Calculated properties

Q: What does HSE06-D3(BJ)//r²SCAN+rVV10 give for a neutral Zn atom on Ga's site in β phase of the clean GaAs(001)-c(4×4) surface (surface supercell of 1.28 nm²) (remark: r2SCAN+rVV10 missed its lab check; its electronic state is in doubt; may include the trapping of the dopant's carrier)?
A: The segregation energy from the ninth atomic layer to the fifth atomic layer (negative if favourable) is -0.08 eV and the segregation energy from the ninth atomic layer to the seventh atomic layer (negative if favourable) is 0.00 eV.